Calculated properties

Nb3SnS8 (Cm) by LDA (remark: doubtful: the average over energy may be far from the value at the Fermi level itself, and can even change the other way) → electronic DOS in a window of about ±0.4 eV centered on the Fermi energy 0.616 states/eV per atom
SnSi5C4Ge2 (Pmm2), As incorporated on the C sublattice (AsC) (site 1 of 4), 1 in 16 by MACE-MPA-0 (machine-learned potential) (remark: doubtful: it relaxed to a cell whose proportions differ from the given one's by over 8%) → substitutional energy 0.82 eV
AgBO2 (silver metaborate) (I-42d) by TASK → calculated E_gap 2.28 eV
Hf4VC5 (I4/mmm), (001) slab, 11.2 Å film by HSE06 → electronic DOS in a window of about ±0.2 eV centered on the Fermi energy 0.179 states/eV per atom
NbW4MoC6 (P-6m2) by SG4 → electronic DOS in a window of about ±0.4 eV centered on the Fermi energy 0.284 states/eV per atom
Ag4In5 (C2/m), (100) slab, 10.0 Å film by HSE06 (remark: doubtful) → work function 4.13 eV
Ca3Cu2Mn2Sb4 (P-3m1), neutral Ca vacancy (9-fold site), 33-atom cell by PBEsol → mean radial shift ⟨Δr⟩ of the defect's first neighbours (negative if inward) -0.042 Å, maximum host-atom displacement 0.098 Å
CuAg2O (C2/m) by MACE-MPA-0 (machine-learned potential) → G_H 26.95 GPa, VRH Young's modulus 73.79 GPa, highest Gamma-point phonon wavenumber of the calculated cell 392.0 cm^-1, alloy formation enthalpy from the P-31m parent compounds Ag3O and Cu3O 4.937 meV per atom, Poisson's ratio from the Hill-averaged bulk and shear moduli 0.369, polycrystalline longitudinal sound velocity 3.868 km s⁻¹